First-principles data

Calculations on the aqueous scission of the silicon–oxygen bond in Si(OSiH3)(OH)2-OSiH3 (a molecular model for SiO2) by H3PO4 in the presence of H3O⁺ (reactants plus 3 explicit H2O, preformed etchant complex conc. 1 M, associative mechanism, alt. to lowest path found) with r²SCAN-D4/SMD//B3LYP-D4 (remark: this method missed its lab check) yield a Gibbs free energy barrier at 25 °C (largest rise from the reactants or any preceding minimum) of 66.9 kJ/mol.
With PBEsol, we obtain for wurtzite AlN with 16.7% Mg and 16.7% Zr on the cation sublattice ((0001)-oriented film at 0% biaxial strain, single Al32Mg8Zr8N48 special quasirandom structure, monodomain) (remark: the same calculation in r2SCAN+rVV10 missed its lab check) an effective piezoelectric coefficient d33,f of a clamped film along the film normal of 11.97 pm/V.
With RPBE//rev-vdW-DF2, we obtain for an adlayer of (CH3)3CN on Si-terminated tetragonal WSi2(112) (1.24 nm² cell) (remark: not checked against measurements) an integral formation energy per adsorbate at 0.8 nm⁻² coverage, vs. CH4(g), NH3(g) and H2(g) of 3.66 eV, an integral formation energy per adsorbate at 1.6 nm⁻² coverage, vs. CH4(g), NH3(g) and H2(g) of 3.74 eV, an integral formation energy per adsorbate at 2.4 nm⁻² coverage, vs. CH4(g), NH3(g) and H2(g) of 3.96 eV, an integral formation energy per adsorbate at 3.2 nm⁻² coverage, vs. CH4(g), NH3(g) and H2(g) of 4.10 eV and an integral formation energy per adsorbate at 4.0 nm⁻² coverage, vs. CH4(g), NH3(g) and H2(g) of 4.74 eV.
Calculations on the elementary step CH3CH(CH3)OH* + * → CH3CH(CH2)OH* + H* on Mo(110) with harmonic transition-state theory on r²SCAN+rVV10//rev-vdW-DF2 (remark: the same calculation in rev-vdW-DF2 missed its lab check on barriers) yield a log10 k_fwd (s⁻¹) at 200 °C of 6.6, a log10 k_fwd (s⁻¹) at 300 °C of 7.6, a log10 k_fwd (s⁻¹) at 400 °C of 8.3, a log10 of the reverse rate coefficient in s⁻¹ per surface site at 300 °C, for unit coverages of the reacting species of 1.8 and a log10 of the fraction of gas-phase collisions with the surface that lead to reaction at 300 °C of -0.1.
With B3LYP-D4/C-PCM with 12 explicit outer waters, we obtain for the dication [Ti(NH2O)(OH)(H2O)4]²⁺ in water (pentagonal bipyramidal, singlet, ligand bound by 1 O on N and 1 amine N; ligand, in any protonation state: hydroxylamine) a mean bond length from Ti to the ligand's O on N of 1.905 Å, an average bond distance between Ti and the amine N of the ligand of 2.064 Å, a mean titanium–oxygen distance for coordinated OH⁻ of 1.764 Å, a mean bond length ⟨Ti–Ow⟩ of 2.143 Å, a number of hydrogen bonds accepted from the solute by outer-shell water molecules of 9 and a number of hydrogen bonds accepted from outer-sphere water molecules of 2.
Calculations on Cl interstitial in an amorphous In-Ga mixed oxide (In:Ga = 2:1 by moles of metal) (for EF at the CB minimum and ½Cl2 as the reservoir, at the position where Cl settles at charge -1 as chloride, with bond distances of 2.57 Å to Ga and of 2.77 and 2.95 Å to In) with HSE06 (remark: a learned potential made the glass; not checked against measurements; one site in one model; includes a lasting rearrangement of the glass) yield a defect formation energy, q = -1 of -0.54 eV.
Calculations on SiH3Cl(a) → SiH2Cl(a) + H(a) on Si-terminated t-MoSi2(112) predosed to a coverage of 14.5 F atoms/nm² (periodic surface cell of 1.24 square nanometres) with harmonic transition-state theory on rev-vdW-DF2 (remark: this method missed its lab check on clean surfaces' barriers; the layer has a lower arrangement that the search missed; the surface itself rearranges; the layer rearranges into a higher form than its reference, and a lower one may exist; may include a further rebuilding of the surface) yield a log10 of the reactive sticking coefficient at 300 °C, neglecting site blocking by the layer of -12.5.
With r²SCAN molecular dynamics, we obtain for the recoil ejection of CuCl from the surface of Cl-modified Cu(111) (4.6 Cl nm⁻² added to the bare surface) (kick along the outward normal to the group CuCl as a whole with ligands that it shared with its neighbours, which has 9 Cu-Cu and 2 Cl-Cu bonds to the surface and whose Cu lies 1.82 Å below the highest atom, 0.66 nm² cell at 0 K) (remark: this method missed its lab check on differences between elements' cohesive energies; the threshold for a recoil of one of its atoms alone could be quite different) a min. recoil energy required for ejection of 4.88 eV and a ratio of threshold recoil energy to frozen-atom removal energy of 1.01.
Calculations on gaseous In(NEtMe)2⁺ (cation of: bis(ethylmethylamido)indium) with ωB97M-V//ωB97X-D3(BJ) (remark: the ion is at best metastable) yield a spin multiplicity of the lowest electronic state of 1.
Calculations on a near-interfacial H_i defect in the a-HfO2/single-layer MoS2 heterostructure (amorphous HfO2 layer, 0.2 Å away from interface 1, bonded to 1 oxygen when the charge is +1 and to 1 hafnium when it is -1) with HSE06+D3(BJ) (remark: one site in one model; one charge is only metastable; this method missed its lab check; includes rebonding) yield a configuration-coordinate difference ΔQ between the +1 and -1 charge states of 13.2 amu^½ Å.
With r2SCAN, we obtain for Sn_Hf in monoclinic HfO2 (q = -2) an on-site force constant of Sn along the softest direction of 10.6 eV/Å², a middle eigenvalue of the on-site force-constant matrix of Sn of 13.1 eV/Å² and an on-site IFC of Sn (stiffest axis) of 14.9 eV/Å².
Calculations on the etch step (*Si)2(*SiH)Si(OH) + HF(g) + HF(g) → (*Si)2(*SiH)SiF + HF(g) + H2O(g) (HF replacing OH, with a second HF as the proton's relay) on Si(100)-(2×1) bearing one H and one OH per dimer, with the OH groups lined up along one side of the row (in-plane supercell area: 1.18 nm2) with HSE06-D3(BJ)//r²SCAN+rVV10 (remark: r2SCAN+rVV10 missed its lab check on barriers; a barrierless path may exist; a higher saddle may lie on the way; the saddle covers only a later part of the step; the saddle covers only part of the step) yield an Ea,rev (from the adsorbed products) of 0.56 eV.
Calculations on the gas-phase dissociative electron attachment e⁻ + MoCpMe(CO) → MoCpMe⁻ + CO with PBE0-D3(BJ)//ωB97X-D3(BJ) (remark: not checked against measurements; a ground state's spin is unsure) yield a 0 K thermochemical threshold energy of 1.39 eV.
Calculations on gaseous Cu(iPr-amd) (iPr-amd: N,N'-diisopropylacetamidinate) with PBE0-D3(BJ) yield a μD of 0.06 D, a HOMO eigenvalue of -5.20 eV, a computed E_LUMO − E_HOMO of 3.66 eV, a vibrational zero-point energy of 638.2 kJ/mol and a S° at 298 K of 501 J/(mol K).
Calculations on a neutral Ga atom interacting with a neutral Tl atom in vacuum (lowest electronic state found, head-on collision, vs. center-of-mass energy) with scalar-relativistic MP2 (remark: not checked against measurements) yield a minimum interatomic separation R_min in a collision at 300 eV of 0.925 Å.
With HSE06, we obtain for V_O in zircon-type HfSiO4 (M_tot = 1 μ_B at q = +1, M_tot = 0 μ_B at q = 0) (remark: one charge is never the lowest (negative U)) an E(+/0) - E_VBM of 3.05 eV and an E_CBM - E(+/0) of 4.19 eV.
Calculations on the band of the Si-O stretch of OH bonded to Hf and Si (mixed with the motion of the slab's own bonds; one mode per cell) at the reacting site after the step O-H* + HfCl4 → O-HfCl3* + HCl on α-cristobalite SiO2(101) with 4.9 single silanols per nm² (1.6 nm² cell) with rev-vdW-DF2 (remark: the product may have lower forms) yield a mean length of the bonds involved in the stretch of 1.688 Å.
With rev-vdW-DF2, we obtain for the elementary step AlF3* → AlF2* + F* at the Al/Co-terminated (110) surface of CoAl a breaking Al-F bond distance at the TS of 2.61 Å, a ν_imag of the transition state (magnitude, slab frozen) of 136 cm-1, a net adsorbate charge at the transition state from Bader analysis of -0.53 e and a ΔZPE‡ (forward) of -0.02 eV.
With r²SCAN+rVV10 with HSE06 band edges, we obtain for Ru_Hf in 1T-HfS2 (at the chemical-potential limit giving the lowest formation energy, Δμ(Ru) = -1.91 eV, Δμ(Hf) = -5.1 eV (elemental references)) (remark: a lower state may be missing; not checked against measurements) a formation energy (charge +2, Fermi level at VBM) of 1.96 eV.
With r²SCAN on r²SCAN+rVV10 geometries, we obtain for a C atom (bonded to 2 H and C; one of 2 alike) of gaseous ethylene (C2H4) (molecule in vacuo) a ground-state Bader charge of C of 0.07 e and a Bader charge on core-ionised C, counting the hole's positive charge of -1.19 e.
Calculations on the gas-phase formation of GaH(C2H5)2 and AlH2(C2H5) from Ga(C2H5)3 and AlH3 via ligand exchange with r²SCAN-D4//ωB97X-D3(BJ) (remark: not checked against measurements) yield a heat of reaction ΔH at 298 K of -10.6 kJ/mol.
With r²SCAN+rVV10, we obtain for a polar o-phase (Pca21) Hf0.5Zr0.5O2 (001) layer between two grounded Co-terminated CoSi2 (001) contacts (8 cation planes thick, ordered alloy, fluorite-type CoSi2 strained to fit the film, abrupt single-domain model, polarization counted from cubic fluorite, polarized from bottom to top, with one O moved from the film's outermost layer into the electrode at the bottom interface, one per 53 Å², neutral cell) (remark: not checked against measurements; the electrode is strained by up to 5.1%) a distance from the moved O to the nearest O (after relaxation) of 2.50 Å and a distance from the moved O to the nearest Co (after relaxation) of 1.82 Å.
Calculations on ThCr2Si2-type BaRh2As2 (r2SCAN-optimized geometry) with HSE06 yield a G/A (ballistic) across (001) of 0.420 ×10¹⁵ S/m², a G/A (ballistic) across (100) of 0.438 ×10¹⁵ S/m², a G/A (ballistic) across (110) of 0.448 ×10¹⁵ S/m², a G/A (ballistic) across (101) of 0.448 ×10¹⁵ S/m² and a G/A (ballistic) across (111) of 0.454 ×10¹⁵ S/m².
Calculations on solid In(C5H10NOS)3 (C5H10NOS has SMILES CCN(CC)C(=O)[S-]) (molecular crystal, sp. gr. P-1, Z(primitive) = 2) with rev-vdW-DF2 yield a ⟨In–O⟩ of 2.321 Å, a ⟨In–S⟩ of 2.546 Å, a nearest O–H distance between neighboring molecules of 2.26 Å, a nearest S–H distance between neighboring molecules of 2.71 Å and a nearest C–H distance between neighboring molecules of 2.72 Å.
Calculations on the aqueous hydrolysis step [OsO4(OH)]⁻ + H2O → [OsO4(OH)2]²⁻ + H⁺ with LC-ωPBE-D3(BJ)/SMD//B3LYP-D4 with no outer waters and a literature proton hydration energy (remark: the same calculation in ωB97M-V/SMD missed its lab check; the method's mean absolute error on like measurements is 4.1 log units) yield a pKa value at 25 °C of 25.6.
Calculations on the gas-phase dissociative ionization e⁻ + GaMe2(acac) → GaMe2⁺ + acac + 2 e⁻ (acac: acetylacetonato) with ωB97M-V//ωB97X-D3(BJ) (remark: not checked against measurements) yield a 0 K thermochemical threshold energy of 10.55 eV.
With ωB97M-V//ωB97X-D3(BJ), we obtain for the gas-phase ion-pair formation e⁻ + Rh(hfac)(CO) → Rh(hfac)⁻ + CO⁺ + e⁻ (hfac: hexafluoroacetylacetonato) (remark: not checked against measurements; spin-contaminated) a 0 K thermochemical threshold energy of 14.55 eV.
Calculations on the (V_C + H_i) complex in C in Fd-3m, no. 227 (charge -1, C3v symmetry, local vibrational mode: the 2nd highest of 2, a bend or wag of H across its bond to C, 2-fold degenerate) with RPBE at r²SCAN's lattice yield a harmonic vibrational frequency of 1359 cm-1.
With r2SCAN, we obtain for ordered Sn-for-Ge substitution (1 per 2 Ge sites) in Ge in Fd-3m, no. 227 (cell formula GeSn, SG F-43m, charge 0, shear plane (111), shear direction [11-2], other σij = 0) (remark: not checked against measurements; earlier instabilities weren't tested) a theoretical shear strength at the first true-stress peak of 3.98 GPa, an engineering shear strain at peak shear stress of 24.5 % and a relative change in theoretical shear strength compared with the undoped material of -35.8 %.
Calculations on layered hexagonal Al0.67Sc0.33N doped with 8.33 cat% B, held flat (epitaxial constraint: wurtzite-phase (0001), biaxial strain +2%, single quasirandom configuration, Al28Sc16B4N48) with PBEsol (remark: not checked against measurements) yield an a-axis lattice parameter of 3.317 Å and a c lattice parameter of 4.460 Å.
With ωB97M-V/SMD//B3LYP-D4, we obtain for the first transition state in the aqueous cleavage of the Si-Si bond of SiH(OH)2-SiH3 (a cluster model of silicon) by HF2⁻ (3 further explicit waters, etchant at 1 mol/L, associative path; at this point: Si-F forms) a Si-Si Wiberg bond order (bond to the leaving group) of 0.93, a partial charge on the central Si from IAO population analysis of 1.23 e, an IAO partial charge of the leaving silicon atom of 0.33 e and a forming-bond Si–F Wiberg index of 0.10.
Calculations on the reaction NH3(g) → NH2* + H* (dissociative adsorption; NH2 goes to the Ga atom and H to the N atom) at two bonded surface atoms (bare Ga and bare N) on clean GaN(10-10), with one Sc atom in the nearest like top site that isn't bonded to the site (1.32 nm² cell) with rev-vdW-DF2//r²SCAN+rVV10 (remark: not checked against measurements; the adsorbed state is at another site) yield an adsorption energy before reaction (negative if bound) of -1.47 eV.